Simulation summary

Task: estimate the DD-PBE0 on HSE06 geometries result for a substitutional gallium impurity at the zirconium site next to a substitutional lanthanum impurity at the zirconium site in baddeleyite (ZrO2) (charge -1, spin 1/2, about C1 symmetry, nucleus: Zr with 7 O at 2.02 to 2.34 Å, 2.14 Å from the atom with the most spin) (remark: this charge is never the stable one; the isotropic part is numerically unsure by about 3 MHz; the isotropic part lacks core polarization).
Answer: isotropic ⁹¹Zr hyperfine coupling a 3.40 MHz